Computed values

gas-phase HBr activation by Ru(dmbd)(CO)2 to form the oxidative addition product RuH(dmbd)Br(CO)2, dmbd: 2,3-dimethylbutadiene; ωB97X-D3(BJ); Hirshfeld charge q_Ru in reactant 1: 0.30 e; R_Br–H (reacting bond in reactant 2): 1.42 Å; Mayer bond order (MBO) of the reactive Br–H bond in the second reactant: 0.99; q(Br) (Hirshfeld, second reactant): -0.10 e